First-principles data

Calculations on rhombohedral TiBaO3(10-10) surface (top layer a half layer of O, then BaTiO, from the bulk band edges) with r²SCAN yield a VBM depth below vacuum of 6.3 eV.
With r²SCAN, we obtain for Mg2SmH7(101) surface [P41212] (top layer 3 H, then H, from the bulk band edges) (remark: 4f levels left out) a VBM depth below vacuum of 5.6 eV.
Calculations on the (10-14) surface of C18H6Ca3O12 [R-3] (ending in O (out of CaO) over HCO (out of H2C4O), half a plane of C4O2, HC3 (out of H2C4O), Ca (out of CaO) and 2 C, from the bulk band edges) with r2SCAN+rVV10 yield a VBM depth below vacuum of 7.5 eV.
Calculations on Ni3Fe4P6O24(001) surface [P-1] (top layer a half layer of O, then FeO, from the bulk band edges) with HSE06 yield a VBM depth below vacuum of 8.3 eV.